Simulation summary

According to r2SCAN, averaged at 300 K, over all directions, Mg2ZnO3 in P-3m1 has a mean hole effective mass m_h* of 2.73 m_e.

At the r2SCAN level, a (1 0 2)-oriented MnP-type PdSn surface shows an E_vac − E_F of 4.40 eV.

According to HSE06, K₂MgSnS₄ in I4̄, tetragonal has a net magnetization of 0.00 μB per atom.

At the HSE06 level, γ-cuprous iodide shows a calculated smallest direct gap of 2.72 eV and a calculated band gap including spin-orbit coupling of 2.49 eV. In experiments on it, the band gap is 3.06 eV (sphalerite, 298 K) and the band gap is 3.1 eV (zincblende).

According to r2SCAN, BaPtCuAl5 in Imm2 has a density ρ of 5.71 g/cm^3, an energy above the convex hull of competing phases of 2 meV atom⁻¹, a cohesive energy per atom of 4.28 eV atom⁻¹ and a N(E_F) of 0.28 per eV per atom.

According to r2SCAN, a (1 1 0)-oriented Cr₃B₄ surface in Immm, orthorhombic has an E_surf of 2.61 J/m2.

According to r2SCAN+rVV10, LiZn2AlSe4 in I-42m has a shear modulus of 25 GPa and a modulus of elasticity of 65 GPa.

According to r2SCAN, a (1 0 2̄)-oriented FeCo₆Ga₃ surface in P2₁/m, monoclinic has a r²SCAN adsorption energy of O of -0.23 eV, a r²SCAN adsorption energy of N of -0.40 eV and a r2SCAN adsorption energy of N relative to that of O of -0.173 eV.

At the r2SCAN level, a (011̄1)-oriented Ir₂Al₃ surface in P3̄m1, trigonal shows an E_surf of 1.61 J/m2.

At the HSE06+D3 level, LiSbS in P4/nmm, tetragonal shows a net magnetization of 0.00 μB per atom.

According to r2SCAN, hcp Dy in P63/mmc (no spin) has a density ρ of 8.44 g/cm^3 and a N(E_F) of 1.618 per eV per atom. Experiment gives Dy (hcp, P63/mmc) a density of 8.55 g/cm³ (293 K).

At the G₀W₀@r2SCAN level, TaOI₂ in C2/m, monoclinic shows a calculated QP gap at the G0W0 level of 1.81 eV.